First-principles data

compound; space group; case; theory; remark; result
near-interface oxygen vacancy in a-SiO2/a-InGaZnO4, structural model 2; -; 1.2 Å into the amorphous InGaZnO4 from interface 1, total charge 0, reaction: the O vacancy + H2 → 2 H on its cations; RPBE; "one path at one site in one model; the products have a lower arrangement; not checked against measurements"; "reverse activation energy 0.46 eV; reaction energy 0.56 eV"
Br_Nb defect 0.7 Å beneath the Si-terminated (10-12) surface of NbSi2; -; Br shifts off the site during geometry optimization; rev-vdW-DF2; "this method missed its lab check on pure metals; a host atom moved far off its site"; substitution energy of Br for Nb (Br referenced to gas-phase HBr minus ½ H2, Nb to solid Nb) 0.70 eV
alpha-quartz SiO2; P3221; P on Si's site next to a vacancy of O, net spin 0 μB at charge +1 and 1 μB at charge 0, in a metastable form at charge 0; DD-r2SCAN; such values missed their lab check; "vertical PL energy, conduction band electron captured by the defect at q = +1 0.74 eV; optical ionization energy (vertical) for electron detrapping from charge 0 5.67 eV; vertical PL energy, valence band hole captured by the defect at q = 0 4.91 eV; optical ionization energy (vertical) for hole detrapping from charge +1 9.84 eV"
Al2O3 on cation-terminated In0.5Ga0.5As(001); -; "O atom (bonded to 3 Al at 1.77 to 2.12 Å; 2.8 Å from the defect's centre; 2.7 Å into the amorphous Al2O3 from the interface) at an O vacancy (charge 0; 3.3 Å into the amorphous Al2O3 from the interface) in a stack"; PBEsol ΔSCF on HSE06 geometries; "atoms' shifts narrowly missed their lab check; one small model of the interface; the alloy is an ordered stand-in"; "XPS binding-energy shift of O 1s from the same atom's defect-free value 0.45 eV; initial-state contribution to the O 1s core-level shift relative to the same atom without the defect 0.59 eV; O 1s ΔBE, final-state part (with defect minus without, same atom) -0.14 eV"
uncovered (110) face of molybdenum; -; "surface Mo atom (bonded to 10 Mo, and to Si of the adsorbate; level with the adsorbate-free surface's top heavy atom; one of 2 alike) beside reacted SiH2 (split into SiH (on Mo) and H (on Mo)), adsorbate coverage of 0.89 per nm²"; r2SCAN on r2SCAN+rVV10 geometries; other products may be lower; "atoms-in-molecules (AIM) charge on Mo in the ground state -0.02 e; Bader charge of Mo with the core hole (hole charge included) -0.51 e; range of initial-state Mo 3d5/2 core-level shifts among like atoms (max − min) 0.22 eV"
low-k organosilicate glass (SiCOH) with a 1:3 CH3:Si ratio (Si30C10O55H30 supercell); -; reaction Si-CH3 + H2 → Si-H + CH4 of one molecule with one Si-CH3 bond, attack on Si bonded to 3 O and 1 C, cleaving one 1.83 Å bond to C that carries 3 H and 1 Si, at 107°, 112° and 113° to that bond, site chosen for low TS energy; transition-state theory on r2SCAN+rVV10; "not checked against measurements; the glass is a bond-switching model; other bonds change too; no tunnelling or back reaction"; "lg A at 25 °C (prefactor A in s⁻¹, incl. ZPVE contribution) 8.1; common logarithm of the rate constant in s⁻¹ at T = 400 °C, given a molecule neighboring the bond -13.6; log10 of the rate in s⁻¹, normalized per bond, at the equilibrium gas loading for 1 bar and 400 °C -15.1; lg A at 400 °C (prefactor A in s⁻¹, incl. ZPVE contribution) 8.2; common logarithm of the rate constant in s⁻¹ at T = 900 °C, given a molecule neighboring the bond -4.4; log10 of the rate in s⁻¹, normalized per bond, at the equilibrium gas loading for 1 bar and 900 °C -5.8"
gas-phase dissociation ZnCpMe⁻ (rearranged) → ZnMe + Cp⁻; -; -; ωB97M-V//ωB97X-D3(BJ); "not checked against measurements; the ion is at best metastable"; E_diss at 0 K 1.06 eV
O-loss channel forming SeF4⁻ in DEA to gaseous SeOF4; -; -; CCSD(T)//ωB97X-D3(BJ); not checked against measurements; thermochemical threshold at 0 K -0.11 eV
gaseous V(NMe2)2; -; name: bis(dimethylamido)vanadium; ωB97M-V//ωB97X-D3(BJ); "not checked against measurements; spin-contaminated"; vertical electron affinity (VEA) 0.14 eV
Ge-H scission by H2O (aq., GeH2(SiH3)-H cluster for SiGe); -; 3 additional explicit water molecules, pure water, direct pathway without an adduct; ωB97M-V/C-PCM//B3LYP-D4; "this method missed its lab check; ωB97M-V's barriers for Ge and SiGe are far above those from measured etch rates"; "ΔG‡ at 25 °C (maximum rise in G from the reactants or any prior minimum) 200.5 kJ/mol; log10 k (Eyring, per bond, k in s⁻¹, 25 °C, pure water) -22.3"
reaction CH* → C* + H* on Al-terminated γ-TiAl(110); -; -; optB88-vdW//rev-vdW-DF2; not checked against measurements; reaction energy E_rxn, non-interacting separate adsorbates -0.04 eV
unpassivated Ru(0001) surface; -; "reaction NMe2* + H* → HNMe2 (ligand's removal by adsorbed hydrogen; following HNMe2 → NMe2* + H*), cell cross-section 1.01 nm² parallel to the surface"; rev-vdW-DF2//r2SCAN+rVV10; not checked against measurements; "energy change of reaction, final state = separated products 1.62 eV; E_rxn, adsorbed final state, no desorption 0.23 eV; ΔE_des of the gaseous product 1.40 eV"